DFT results

Formula	System	Method	Remark	BE(O 1s) relative to E_vac of the surface prior to adsorption (single-line experimental calibration) [eV]	O 1s chemical shift referenced to the substrate's own O 1s line [eV]
monoclinic HfO2(-111) hydroxylated to 2.3 bridged and 2.3 terminal OH groups/nm²	surface O atom (bonded to Hf, and to V of the adsorbate; accepting an H bond from O; level with the adsorbate-free surface's top heavy atom) beside the adsorbed product of the step O-H* + VO(OiPr)3 → O-VO(OiPr)2* + iPrOH, coverage 0.76 per nm²	HSE06 ΔSCF on r2SCAN+rVV10 geometries	its lab check passed, but had no case like this; the product may have lower forms	535.48	0.29